compound; space group; functional; result
PtMnTi2; No. 123; r2SCAN meta-GGA; "EFG Vzz (Ti) -0.39 ×10²¹ V/m²; ηQ(Ti) 0.87; modulus of the titanium nuclear quadrupole coupling e²Qq/h 2.33 MHz; maximum titanium nuclear quadrupole resonance (NQR) frequency 0.459 MHz; EFG Vzz (Mn) -1.12 ×10²¹ V/m²; ηQ(Mn) 0.00"
Sn3AsTeS; No. 11; r2SCAN+rVV10; "EFG Vzz (As) -8.57 ×10²¹ V/m²; ηQ(As) 0.17; modulus of the arsenic nuclear quadrupole coupling e²Qq/h 64.4 MHz; maximum arsenic nuclear quadrupole resonance (NQR) frequency 32.4 MHz; EFG Vzz (Te) 10.5 ×10²¹ V/m²; ηQ(Te) 0.94"
tetragonal InTe; -; r2SCAN+rVV10; "EFG Vzz (Te) -25.7 ×10²¹ V/m²; ηQ(Te) 0.45"
Mg2Rh; Cmcm; r2SCAN meta-GGA; "EFG Vzz (Rh) -4.00 ×10²¹ V/m²; ηQ(Rh) 0.05"
In2ZnPt2PdHf3; No. 38; r2SCAN meta-GGA; "EFG Vzz (Pd) 6.75 ×10²¹ V/m²; ηQ(Pd) 0.32; modulus of the palladium nuclear quadrupole coupling e²Qq/h 108 MHz; maximum palladium nuclear quadrupole resonance (NQR) frequency 31.7 MHz; EFG Vzz (Zn) 1.52 ×10²¹ V/m²; ηQ(Zn) 0.48"
VBiEuO5; No. 2; r2SCAN meta-GGA; "EFG Vzz (Eu) 7.33 ×10²¹ V/m²; ηQ(Eu) 0.81; modulus of the europium nuclear quadrupole coupling e²Qq/h 160 MHz; maximum europium nuclear quadrupole resonance (NQR) frequency 43.7 MHz; EFG Vzz (Bi) -66.4 ×10²¹ V/m²; ηQ(Bi) 0.28"
GaAg3Ca2Ge4; No. 115; r2SCAN meta-GGA; "EFG Vzz (Ca) 1.24 ×10²¹ V/m²; ηQ(Ca) 0.37; modulus of the calcium nuclear quadrupole coupling e²Qq/h 1.23 MHz; maximum calcium nuclear quadrupole resonance (NQR) frequency 0.259 MHz; EFG Vzz (Ga) -3.17 ×10²¹ V/m²; ηQ(Ga) 0.00"
Mn3Sc2Si; No. 5; r2SCAN meta-GGA; "EFG Vzz (Sc) -1.93 ×10²¹ V/m²; ηQ(Sc) 0.62; modulus of the scandium nuclear quadrupole coupling e²Qq/h 10.3 MHz; maximum scandium nuclear quadrupole resonance (NQR) frequency 2.12 MHz; EFG Vzz (Si) -1.02 ×10²¹ V/m²; ηQ(Si) 0.01"
Y3NiGa3Ge2; P-62m; r2SCAN meta-GGA; "EFG Vzz (Y) -2.02 ×10²¹ V/m²; ηQ(Y) 0.61; EFG Vzz (Ni) 1.34 ×10²¹ V/m²; ηQ(Ni) 0.00; modulus of the nickel nuclear quadrupole coupling e²Qq/h 5.25 MHz; maximum nickel nuclear quadrupole resonance (NQR) frequency 2.63 MHz"
ZnPdRhTi; No. 119; r2SCAN meta-GGA; "EFG Vzz (Ti) -0.68 ×10²¹ V/m²; ηQ(Ti) 0.00; modulus of the titanium nuclear quadrupole coupling e²Qq/h 4.05 MHz; maximum titanium nuclear quadrupole resonance (NQR) frequency 0.868 MHz; EFG Vzz (Rh) 2.71 ×10²¹ V/m²; ηQ(Rh) 0.00"
Cr2Tl2AsS6; No. 12; r2SCAN meta-GGA; "EFG Vzz (Tl) -11.2 ×10²¹ V/m²; ηQ(Tl) 0.02; EFG Vzz (Cr) 1.06 ×10²¹ V/m²; ηQ(Cr) 0.03; modulus of the chromium nuclear quadrupole coupling e²Qq/h 3.83 MHz; maximum chromium nuclear quadrupole resonance (NQR) frequency 1.92 MHz"
Ga3PdLa6; No. 58; r2SCAN meta-GGA; "EFG Vzz (Pd) 15.4 ×10²¹ V/m²; ηQ(Pd) 0.14; modulus of the palladium nuclear quadrupole coupling e²Qq/h 245 MHz; maximum palladium nuclear quadrupole resonance (NQR) frequency 73.3 MHz"
RbMg2Cd2Sb3; Pmmm; r2SCAN+rVV10; "EFG Vzz (Rb) -0.56 ×10²¹ V/m²; ηQ(Rb) 0.19; modulus of the rubidium nuclear quadrupole coupling e²Qq/h 1.81 MHz; maximum rubidium nuclear quadrupole resonance (NQR) frequency 0.911 MHz; EFG Vzz (Mg) -1.05 ×10²¹ V/m²; ηQ(Mg) 0.85"
PdRhSr6; No. 38; r2SCAN+rVV10; "EFG Vzz (Rh) -2.02 ×10²¹ V/m²; ηQ(Rh) 0.53; EFG Vzz (Pd) -4.65 ×10²¹ V/m²; ηQ(Pd) 0.96; modulus of the palladium nuclear quadrupole coupling e²Qq/h 74.2 MHz; maximum palladium nuclear quadrupole resonance (NQR) frequency 19.8 MHz"
Mg2TaPd8; C2/m; r2SCAN meta-GGA; "EFG Vzz (Mg) -0.40 ×10²¹ V/m²; ηQ(Mg) 0.56; modulus of the magnesium nuclear quadrupole coupling e²Qq/h 1.93 MHz; maximum magnesium nuclear quadrupole resonance (NQR) frequency 0.549 MHz; EFG Vzz (Ta) 3.62 ×10²¹ V/m²; ηQ(Ta) 0.42"
Rh4MgSc5; No. 123; r2SCAN meta-GGA; "EFG Vzz (Mg) 0.57 ×10²¹ V/m²; ηQ(Mg) 0.00; modulus of the magnesium nuclear quadrupole coupling e²Qq/h 2.74 MHz; maximum magnesium nuclear quadrupole resonance (NQR) frequency 0.822 MHz"
AgPd2Sr3; No. 62; r2SCAN meta-GGA; "EFG Vzz (Ag) 10.9 ×10²¹ V/m²; ηQ(Ag) 0.22"
CaSr8P6; No. 148; r2SCAN+rVV10; "EFG Vzz (Ca) 1.55 ×10²¹ V/m²; ηQ(Ca) 0.00; modulus of the calcium nuclear quadrupole coupling e²Qq/h 1.53 MHz; maximum calcium nuclear quadrupole resonance (NQR) frequency 0.327 MHz; EFG Vzz (P) 0.85 ×10²¹ V/m²; ηQ(P) 0.13"
Ba2PdGa3; Fmmm; r2SCAN meta-GGA; "EFG Vzz (Pd) 10.3 ×10²¹ V/m²; ηQ(Pd) 0.15; modulus of the palladium nuclear quadrupole coupling e²Qq/h 165 MHz; maximum palladium nuclear quadrupole resonance (NQR) frequency 49.1 MHz"
Cu2Pd4Mg2B; No. 139; r2SCAN meta-GGA; "EFG Vzz (B) 0.45 ×10²¹ V/m²; ηQ(B) 0.00; modulus of the boron nuclear quadrupole coupling e²Qq/h 0.438 MHz; maximum boron nuclear quadrupole resonance (NQR) frequency 0.219 MHz"
ZnMgSe2; No. 115; r2SCAN+rVV10; "EFG Vzz (Mg) -0.34 ×10²¹ V/m²; ηQ(Mg) 0.00; modulus of the magnesium nuclear quadrupole coupling e²Qq/h 1.62 MHz; maximum magnesium nuclear quadrupole resonance (NQR) frequency 0.486 MHz; EFG Vzz (Zn) 0.72 ×10²¹ V/m²; ηQ(Zn) 0.00"
PbEu2I6; R-3m; r2SCAN+rVV10; "EFG Vzz (Pb) 2.20 ×10²¹ V/m²; ηQ(Pb) 0.00; EFG Vzz (Eu) 0.90 ×10²¹ V/m²; ηQ(Eu) 0.00; modulus of the europium nuclear quadrupole coupling e²Qq/h 19.6 MHz; maximum europium nuclear quadrupole resonance (NQR) frequency 5.88 MHz"
NiMn2O4; Imma; r2SCAN+U; "EFG Vzz (Ni) 5.20 ×10²¹ V/m²; ηQ(Ni) 0.07; modulus of the nickel nuclear quadrupole coupling e²Qq/h 20.4 MHz; maximum nickel nuclear quadrupole resonance (NQR) frequency 10.2 MHz"
Na2YbMoO8P; No. 73; r2SCAN meta-GGA; "EFG Vzz (Na) -1.58 ×10²¹ V/m²; ηQ(Na) 0.52; modulus of the sodium nuclear quadrupole coupling e²Qq/h 3.97 MHz; maximum sodium nuclear quadrupole resonance (NQR) frequency 2.08 MHz; EFG Vzz (Mo) -4.47 ×10²¹ V/m²; ηQ(Mo) 0.79"
C8H4B2S6; No. 14; r2SCAN+rVV10; "EFG Vzz (B) 2.76 ×10²¹ V/m²; ηQ(B) 0.86; modulus of the boron nuclear quadrupole coupling e²Qq/h 2.71 MHz; maximum boron nuclear quadrupole resonance (NQR) frequency 1.51 MHz"
GdY2PdPt2In3; Amm2; r2SCAN meta-GGA; "EFG Vzz (Pd) 4.54 ×10²¹ V/m²; ηQ(Pd) 0.23; modulus of the palladium nuclear quadrupole coupling e²Qq/h 72.4 MHz; maximum palladium nuclear quadrupole resonance (NQR) frequency 21.5 MHz"
GaPd4Mg5; No. 123; r2SCAN meta-GGA; "EFG Vzz (Ga) -0.72 ×10²¹ V/m²; ηQ(Ga) 0.00; modulus of the gallium nuclear quadrupole coupling e²Qq/h 2.96 MHz; maximum gallium nuclear quadrupole resonance (NQR) frequency 1.48 MHz"
defect chalcopyrite Ga2CdSe4; -; r2SCAN+rVV10; "EFG Vzz (Cd) 2.47 ×10²¹ V/m²; ηQ(Cd) 0.00; EFG Vzz (Se) -17.3 ×10²¹ V/m²; ηQ(Se) 0.72"
Rh6WV; No. 187; r2SCAN meta-GGA; "EFG Vzz (V) -1.53 ×10²¹ V/m²; ηQ(V) 0.00; modulus of the vanadium nuclear quadrupole coupling e²Qq/h 1.93 MHz; maximum vanadium nuclear quadrupole resonance (NQR) frequency 0.413 MHz; EFG Vzz (W) -6.07 ×10²¹ V/m²; ηQ(W) 0.00"
TcPbO3; No. 227; r2SCAN meta-GGA; "EFG Vzz (O) 3.99 ×10²¹ V/m²; ηQ(O) 0.36; modulus of the oxygen nuclear quadrupole coupling e²Qq/h 2.47 MHz; maximum oxygen nuclear quadrupole resonance (NQR) frequency 0.722 MHz"
Mn4Te3Se; No. 187; r2SCAN meta-GGA; "EFG Vzz (Se) -6.49 ×10²¹ V/m²; ηQ(Se) 0.00"
CrWSi4; No. 123; r2SCAN meta-GGA; "EFG Vzz (W) -12.1 ×10²¹ V/m²; ηQ(W) 0.00; EFG Vzz (Cr) -6.10 ×10²¹ V/m²; ηQ(Cr) 0.00; modulus of the chromium nuclear quadrupole coupling e²Qq/h 22.1 MHz; maximum chromium nuclear quadrupole resonance (NQR) frequency 11.1 MHz"